β-Si3N4(0001) with 6.0 NH2 and 6.0 NH per nm², etch step (*N)SiF3 + NH3(g) → *NH + SiF3(NH2)(g) (NH3 breaking the last Si-N back bond; once the site has reacted with 2 HF), 1.50 nm² cell
functional: HSE06-D3(BJ)//r2SCAN+rVV10
remark: not checked against measurements; the by-product is still bonded
energy change from the separated reactants to the products as adsorbed, desorption not included: -0.28 eV
E_des(product): 0.48 eV

BPSG with an atomic ratio B:P:Si = 3:2:14 (modeled as Si₂₈B₆P₄O₇₅), reaction B-O + HF → B-F + H-O of one molecule with one B-O bond, lowest found in a search over such bonds
functional: PBE0-D3(BJ) on r2SCAN+rVV10 geometries
remark: the same calculation in r2SCAN+rVV10 missed its lab check on reaction energies; the glass is a bond-switching model; the attacked bond doesn't fully break
reaction energy relative to the gas-phase molecule and the pristine glass (negative = exothermic): -1.04 eV

CH₃CH₂CH₂CH₂* → CH₃CH₂CH₂CH* + H* on Mo(110)
functional: optB88-vdW//rev-vdW-DF2
remark: not checked against measurements
ΔE_rxn (species adsorbed separately): -0.37 eV

amorphous HfO2 with 6.7 OH per nm², reaction O-H* + Hf(NEtMe)4 → O-Hf(NEtMe)3* + HNEtMe (Hf(NEtMe)4 = tetrakis(ethylmethylamido)hafnium) at a full inhibitor layer of acetylacetone (enol) (bound by Hacac + OH* → C5H7O2* + H2O; 3.3 per nm²), 1.19 nm² cell
functional: ωB97M-V//r2SCAN+rVV10
remark: not checked against measurements; a surface atom is drawn up, over an unknown barrier; one patch of a glass that a learned potential made
reaction energy with the products still adsorbed, referenced to the separated reactants: 0.16 eV
ΔE_r for non-interacting reactants going to non-interacting products: 0.61 eV